Calculated properties

HSE06 ΔSCF on r2SCAN+rVV10 geometries predicts that a surface Zr atom (bonded to 6 O; 1.4 Å below the adsorbate-free surface's top heavy atom) beside the adsorbed product of the step O-H* + O-Hf(C5H5)(NMe2)2* → (O)2Hf(C5H5)(NMe2)* + HNMe2 (earlier: HfCp(NMe2)3 binds at O-H and loses NMe2 as HNMe2) on hydroxylated (-111) surface of monoclinic ZrO2 with 4.5 bridging OH groups per nm² (coverage = 0.75/nm2) (remark: its lab check passed, but had no case like this; its calibration, in a metal, may not carry over; the product may have lower forms; less sure for a transition metal in a compound) has a Zr 3d5/2 binding energy (referenced to the vacuum level of the adsorbate-free surface, calibrated to one measured line) of 186.47 eV.